Computed values

[DFT-HSE06] Be4SiN4 (space group P-43m, #215): calculated band-gap energy = 4.46 eV
[DFT-r2SCAN] Na3HgBiO (space group Cmcm, #63), (001) slab: E_surf = 0.33 J m⁻²
[r2SCAN+rVV10] AuRe3Se4 (space group P-1), (011) surface: ionization potential (IP) = 4.44 eV
[DFT-r2SCAN] LaNbO3 (space group P4/mbm, #127): density ρ = 7.00 g/cm3, ΔE vs. competing phases = 223 meV/atom, cohesive energy (E_coh) = 6.79 eV/atom, DOS at the Fermi level = 0.42 per eV per atom
[DFT-r2SCAN] InGa3N4 (space group I-42m): bulk modulus = 180 GPa
[r2SCAN+rVV10] MgNiGe3As4 (space group P3m1, #156): ΔHf = -0.13 eV/atom
[DFT-HSE06] BaGeO2 (space group P-1, #2): average volume per atom = 18.5 Å3/atom
[r2SCANh] NaGaH4 (space group Cmcm): magnetization M = 0.00 μB per atom
[DFT-r2SCAN] Ba2HfIrO6 (space group Cmmm, #65): ΔHf = -2.50 eV/atom
[r2SCAN+rVV10] CoGeNS2 (space group Pnma, #62): magnetization M = 0.00 μB per atom
[r2SCAN+rVV10] Sn2Mo3O8 (space group R3m): ΔHf = -1.91 eV/atom
[r2SCAN+rVV10] CuHgO2 (space group P2_1/c, #14): average volume per atom = 12.7 Å3/atom
[DFT-HSE06] Li3CaAgSeI4 (space group P3m1, #156): calculated Eg^dir = 3.61 eV, calculated band gap including spin-orbit coupling = 3.32 eV
[DFT-r2SCAN] Sr3O2(SO4) (space group P-1): average volume per atom = 15.9 Å3/atom
[r2SCAN+rVV10] RbBC7 (space group P-6m2, #187): average volume per atom = 13.7 Å3/atom
[r2SCAN+rVV10] ZnTeO3 (space group R-3): bulk modulus = 41 GPa